TlAs4O6I (#191) | r2SCAN+rVV10 | As 4p electron count per atom (filled states) 1.8 | VBM-referenced center of mass of the occupied As 4p partial DOS -4.91 eV | O 2p electron count per atom (filled states) 4.8 | VBM-referenced center of mass of the occupied O 2p partial DOS -4.34 eV | I 5p electron count per atom (filled states) 5.5 | VBM-referenced center of mass of the occupied I 5p partial DOS -1.45 eV
C10H18MgN12O6 (#2) | r2SCAN+rVV10 | H 1s electron count per atom (filled states) 0.5 | VBM-referenced center of mass of the occupied H 1s partial DOS -6.23 eV
Ga2Nb2Sc (#127) | r²SCAN | Ga 4p electron count per atom (filled states) 2.3 | normalized first moment of the occupied Ga 4p projected density of states about E_F -2.44 eV
Ir4Ca2Ge3Si (#115) | r²SCAN | Si 3p electron count per atom (filled states) 2.8 | normalized first moment of the occupied Si 3p projected density of states about E_F -4.19 eV